First-principles data

| compound | space group | case | theory | remark | ³¹P isotropic hyperfine interaction a_iso [MHz] | axial hyperfine parameter b of phosphorus-31 (with A∥ = a + 2b) [MHz] |
|---|---|---|---|---|---|---|
| wurtzite GaN | P63mc | P on N's site next to interstitial F, charge 0, spin 1/2, about Cs symmetry, nucleus: P with 1 F at 2.07 Å and 4 Ga at 2.25 to 2.35 Å, part of the defect and with the most spin | HSE06 | this charge is never the stable one; the isotropic part lacks core polarization | 182 | 171 |
| β-Si3N4 | P6_3/m, #176 | P(Si)-O(i), charge 0, spin 1/2, about Cs symmetry, nucleus: P with 1 O at 1.49 Å and 3 N at 1.66 to 1.69 Å, part of the defect, 3.0 Å from the atom with the most spin | PBEsol on HSE06 geometries | the isotropic part lacks core polarization; in a test radical the isotropic part was over 25% off the all-electron value | -1.00 | 0.73 |
| InP | - | V(In) defect, charge -2, spin 1/2, about C3v symmetry, nucleus: P with 3 In at 2.51 to 2.53 Å, 4.0 Å from the atom with the most spin, mean of 3 alike | PBEsol on HSE06 geometries | the isotropic part lacks core polarization; in a test radical the isotropic part was over 25% off the all-electron value | 40.5 | 8.68 |
| InGaZnO4 | P2/m | P on O's site, Ga and Zn ordered in rows, charge 0, spin 1/2, on the O site with 2 Ga and 2 Zn at a mean 2.03 Å, about Cs symmetry, nucleus: P with 2 Ga at 2.21 Å and 2 Zn at 2.22 to 2.42 Å, part of the defect and with the most spin | PBEsol on HSE06 geometries | this charge is never the stable one; the isotropic part lacks core polarization; in a test radical the isotropic part was over 25% off the all-electron value | 193 | 198 |